{"formula": "Cd₂SnSe₂S₂", "sg": "#1", "xc": "HSE06", "S–neighbour distance averaged over the 3 closest atoms [Å]": 2.511}
{"formula": "Pd₃Cu", "sg": "#194", "xc": "MACE-MPA-0 (machine-learned potential)", "atomic volume [Å³/atom]": 14.8}
{"formula": "In₄Al₂P₃As₃", "sg": "#146", "case": "neutral missing arsenic atom (site 1 of 3), 24-atom cell", "xc": "PBEsol", "computed energy separation between the highest filled and lowest empty states [eV]": 0.000, "computed largest gap near EF [eV]": 0.213}
{"formula": "CuSnBiTe₃(010) slab", "sg": "#11", "case": "4.2 Å film", "xc": "HSE06", "computed energy gap [eV]": 1.45}
{"formula": "MgAu5Al", "sg": "P4/mmm", "case": "Ag substituting for Au (12-fold site), 1 in 20", "xc": "PET-MAD-S 1.6 (machine-learned potential)", "substitution energy E_sub [eV]": 0.19}
{"formula": "Ta₂Mo₂Se₇Te", "sg": "#6", "case": "neutral missing tantalum atom (next to 4 Se and 2 Te), 24-atom cell, from the pure elements", "xc": "r2SCAN+D3(BJ)", "formation energy E_f [eV]": 4.17}
{"formula": "CaCu2O4", "sg": "Pmna", "case": "Hg substituting for Cu, 1 in 8", "xc": "HSE06", "computed largest gap near EF [eV]": 1.589, "computed energy separation between the highest filled and lowest empty states [eV]": 1.589, "net spin magnetic moment per cell [μ_B]": 1, "highest spin moment of any atom [μ_B]": 0.235}
{"formula": "La2YNi2B2N3", "sg": "I4/mmm", "case": "(100) surface, 7.3 Å film", "xc": "r2SCAN", "⟨dNN⟩ [Å]": 1.947, "film thickness (nucleus to nucleus) [Å]": 5.571, "shortest interatomic distance [Å]": 1.376}